Compound, Space group, System, Functional, Remark, Isotropic ¹¹⁵In hyperfine coupling a [MHz], Axial ¹¹⁵In hyperfine coupling b (A∥ = a + 2b) [MHz]
bixbyite indium sesquioxide, -, "Ga–Ga complex (GaIn–GaIn), charge +1, spin 1/2, on the In site with 6 O at a mean 2.18 Å and the In site with 6 O at a mean 2.19 Å, about C1 symmetry, nucleus: In with 6 O at 2.09 to 2.32 Å, 4.85 Å from the atom with the most spin", HSE06, the isotropic part lacks core polarization, -28.0, 1.22
InGaZnO4, P2/m, "Tc on Ga's site, Ga and Zn ordered in rows, charge +1, spin 3/2, about Cs symmetry, nucleus: In with 6 O at 2.15 to 2.32 Å, 3.72 Å from the atom with the most spin", DD-PBE0 on HSE06 geometries, the isotropic part lacks core polarization, 11.6, 1.21